Crystal; Symmetry; System; Method; Remark; Result
titanium nitride Ti2N; P-3m1; [11-20], [1-100] shear strain component = +2.4%; DFT (PBEsol); without LO-TO splitting; top zone-centre optical mode 614 1/cm
Y2Zr2GeSi; P4mm; -; DFT (PBEsol); -; B0 89 GPa
Ba-Pd-Bi compound BaPdBi2; Cmcm; -; vdW-DF-cx; -; V/N 30.2 Å³ per atom
Co-Ni-Al compound Co2NiAl3; C2/m; under biaxial strain of -4.5% in the (001) plane; PET-OMat-S (machine-learned potential); without LO-TO splitting; top zone-centre optical mode 438 1/cm